1. YIrGe2 [Immm, orthorhombic]: r²SCAN + spin-orbit coupling (remark: The undoped crystal's own electrons and holes change the coefficient by 10 μV/K or more up to 10²¹ per cm³ at 300 K, up to 10²¹ at 600 K and up to 10²¹ at 900 K, and the second set's often at heavier doping and lower temperature too. Those values, of which some even have their sign reversed, hang on the overlap, and on giving electrons and holes the same relaxation time. HSE06 gives these bands no gap) intrinsic Seebeck coefficient along the c axis at 300 K -14 μV K⁻¹, intrinsic Seebeck coefficient along the c axis at 600 K -18 μV K⁻¹, intrinsic Seebeck coefficient along the c axis at 900 K -21 μV K⁻¹